Q: What does r²SCAN give for an In atom (bonded to 6 O; 3.64 Å from the defect) at an O vacancy (charge +2; the missing O was bonded to 2 In and 1 Zn; nearest metals In at 1.9 Å, In at 2.3 Å, Zn at 2.4 Å, Ga at 3.4 Å and Ga at 3.5 Å) in amorphous InGaZnO4 (remark: such values missed their lab check, which had only other elements; a learned potential made the glass; includes a lasting rearrangement of the glass)?
A: The ¹¹⁵In C_Q is -329 MHz and the η (EFG) is 0.33.